Computed values

PBEsol gives Au2Al (Cmmm, #65) an average DOS within approximately ±0.2 eV of the Fermi level of 0.217 states/eV per atom. rVV10 gives AsNS2F6 (C2/m, #12) (at 1.5 GPa) an average volume per atom of 14.6 A^3/atom. PET-OMat-S (machine-learned potential) gives PtCu2Al4 (Cmmm) an average volume per atom of 14.9 A^3/atom. PET-OMat-S (machine-learned potential) predicts that LiGeNO (R3m, #160) (remark: without LO-TO splitting) has a highest optical phonon frequency at Γ of 755 cm⁻¹.